## Immm V3B4(001) on P21/c Ba2Bi2O5(100)
r2SCAN+rVV10 with HSE06 band edges results
remark: this method failed a lab check: a barrier's change between two metals on one substrate
electron barrier: 0.83 eV
hole barrier: 1.89 eV

## NbB on AlN(10-10)
r2SCAN with HSE06 band edges results
remark: this method failed its lab check
electron barrier: 2.74 eV
hole barrier: 2.87 eV

## Fd-3m LaNi2(111) on P63/mmc WSe2(0001)
r2SCAN+rVV10 with HSE06 band edges results
remark: this method failed a lab check: a barrier's change between two metals on one substrate
electron barrier: 0.53 eV
hole barrier: 0.88 eV

## Ti₅Sn₃ on AlAs (001)
r2SCAN with HSE06 band edges results
remark: this method failed its lab check
electron barrier: 0.89 eV
hole barrier: 1.10 eV

## NiAl (110) (Pm3̄m)/PbTiO₃ (100) (Pm3̄m) interface
r2SCAN+rVV10 with HSE06 band edges results
remark: this method failed a lab check: a barrier's change between two metals on one substrate
electron barrier: 0.24 eV
hole barrier: 2.47 eV

## Pb on Cd2SeTe(110)
r2SCAN with HSE06 band edges results
remark: this method failed a lab check: a barrier's change between two contacts on one III–V crystal; this method failed a lab check: a barrier's change between two nitrides or other such compounds on Si or Ge
electron barrier: 0.01 eV
hole barrier: 1.09 eV

## LaB₆ (111) (Pm3̄m)/Si (111) (Fd3̄m) interface
r2SCAN+rVV10 with HSE06 band edges results
remark: this method failed a lab check: a barrier's change between two metals on one substrate
electron barrier: 0.50 eV
hole barrier: 0.62 eV

## V3Si on Si(111), with segregated Pt
r2SCAN with HSE06 band edges results
remark: this method failed its lab check
electron barrier: 0.63 eV
hole barrier: 0.49 eV

## LaPd₃ on 4H-SiC (0001̄)
r2SCAN with HSE06 band edges results
remark: this method failed its lab check
electron barrier: 2.32 eV
hole barrier: 0.82 eV

## 4H-SiC/Y₀.₇Ti₀.₃O₁.₆₅ interface
r2SCAN with hybrid band edges results
remark: a learned potential made the glass; this method failed a lab check: barrier for electrons
electron barrier: -0.133 eV

## Td-WTe₂–1L-PtTe₂ interface
r2SCAN+rVV10 with HSE06 band edges results
remark: this method failed a lab check: a barrier's change between two contacts, against spectra
electron barrier: 0.857 eV
hole barrier: -0.206 eV

## Cu₃Al (001) (Pmmn)/ZnGeP₂ (110) (I4̄2d) interface
r2SCAN+rVV10 with HSE06 band edges results
remark: this method failed a lab check: a barrier's change between two metals on one substrate
electron barrier: 1.07 eV
hole barrier: 0.80 eV

## 1T-TaSe₂–1L-ZrS₃ interface
r2SCAN+rVV10 with HSE06 band edges results
remark: this method failed a lab check: a barrier's change between two contacts, against spectra
electron barrier: 0.421 eV
hole barrier: 1.602 eV

## Fe₄N (100) (Pm3̄m)/CuBSe₂ (101) (I4̄2d) interface
r2SCAN+rVV10 with HSE06 band edges results
remark: this method failed a lab check: a barrier's change between two metals on one substrate
electron barrier: 1.54 eV
hole barrier: 0.81 eV

## VRh on GaN (101̄0)
r2SCAN with HSE06 band edges results
remark: this method failed its lab check
electron barrier: 0.82 eV
hole barrier: 2.33 eV

## YGe (010) (Cmcm)/In₄Se₃ (010) (Pnnm) interface
r2SCAN+rVV10 with HSE06 band edges results
remark: this method failed a lab check: a barrier's change between two metals on one substrate
electron barrier: -0.15 eV
hole barrier: 0.78 eV